We ran r2SCAN+rVV10 with the RPA's correction on a neutral missing boron atom in rhombohedral MgB2N2 (R-3m) and found that its RPA-corrected E_f(V_B) is 2.52 eV.